Calculated properties

| Compound | Method | Result |
|---|---|---|
| HfN on 2.4 nm HfO2 and 0.7 nm SiO2, oxygen plane with 3 N | VASP (PBE) | threshold voltage -0.415 V; effective work function 3.80 eV |
| TiC electrode on a bilayer dielectric of 1.8-nm-thick HfO2 and 0.74-nm-thick SiO2 with 4 platinum atom(s) in the contact plane | Our DFT code (LDA) | threshold voltage 0.796 V; channel sheet density N_s 0.0185 10¹²/cm²; effective work function 5.00 eV; separation work 0.297 J m⁻² |
| WC on 2.3 nm HfO2 and 0.5 nm SiO2, cap plane with 1 Y, oxygen plane with 3 N | VASP (PBE) | threshold voltage 0.419 V; log₁₀ of the leakage current density through the gate stack -5.62 A/cm²; effective work function 4.62 eV |
| TiN/HfO2 (1.9 nm)/SiO2 (0.7 nm) with 3 N in the oxygen plane and 4 Mo in the contact plane | Our DFT code (r²SCAN) | threshold voltage 0.241 V; channel sheet density N_s 6.86 10¹²/cm²; effective work function 4.45 eV |
| ZrN/HfO2 (2.3 nm)/SiO2 (0.7 nm) gate stack with 2 Al in the cap plane, 3 vacancies in the oxygen plane, 4 vacancies in the contact plane and 1 O in the second plane | VASP (PBE) | threshold voltage 0.385 V; channel sheet density N_s 4.21 10¹²/cm²; effective work function 4.60 eV |
| VN/1.8 nm HfO2/0.7 nm SiO2 gate stack (cap plane: 1 Zr, O-plane vacancies: 3, contact-plane vacancies: 4) | Our DFT code (LDA) | threshold voltage 0.0803 V; log₁₀ of the leakage current density through the gate stack -2.93 A/cm²; effective work function 4.28 eV; separation work 8.53 J m⁻² |
| TaN gate on the HfO2/SiO2 dielectric bilayer (1.8 nm/0.7 nm) with 3 O-plane and 4 contact-plane sites unoccupied and a cap plane containing 1 aluminum and 1 scandium atoms | Our DFT code (LDA) | threshold voltage 0.457 V; log₁₀ of the leakage current density through the gate stack -4.69 A/cm²; effective work function 4.66 eV; separation work 6.82 J m⁻² |
| MoC metal gate on 2.3 nm HfO2 over 0.4 nm SiO2 (cap plane: 1 Sc, oxygen plane: 3 N, contact plane: 2 Re) | VASP (PBE) | threshold voltage 0.443 V; log₁₀ of the leakage current density through the gate stack -5.14 A/cm²; effective work function 4.64 eV |